Simulation summary

Task: estimate the DD-PBE0 on HSE06 geometries result for the N_{i}-C_{Si} associate in diamond cubic elemental silicon (charge 0, spin 1/2, about C1 symmetry, nucleus: Si with 1 N at 1.79 Å and 3 Si at 2.33 to 2.45 Å, 3.05 Å from the atom with the most spin) (remark: the isotropic part lacks core polarization).
Answer: isotropic hyperfine interaction with the ²⁹Si nucleus -55.1 MHz and b(²⁹Si) (A∥ = a + 2b) -1.65 MHz